First-principles data

[HSE06 hybrid DFT] barium strontium iridium oxide BaSr2IrO6 [C2/m]: average distance from Ba to its 5 nearest neighbors = 2.567 Å, average distance from Sr to its 5 nearest neighbors = 2.537 Å
[HSE06 hybrid DFT] Ba3CaLa2Nb2O12 [Pm]: average distance from Ba to its 5 nearest neighbors = 2.718 Å, average distance from Ca to its 5 nearest neighbors = 2.503 Å
[r2SCAN meta-GGA] barium strontium ruthenium oxide BaSrRu2O6 [Imm2]: average distance from Ba to its 5 nearest neighbors = 2.712 Å